crystal, system, theory, remark, "B 1s BE (vs. Si VBM, calibrated to one measured peak) [eV]"
Si(001) with an overlayer of SiO2 (model 3), "added B atom (bonded to 3 Si at 1.95 to 2.01 Å; 1.1 Å into the Si from the interface) at a Si dangling bond (backed by three Si, a centre of the Pb family) with B in place of the Si (charge -1; spin moment 1 μB; 1.1 Å into the Si from the interface) in a stack", r²SCAN ΔSCF on HSE06 geometries, atoms' shifts narrowly missed their lab check; one small model of the interface; the mean of any spin-split line, 186.55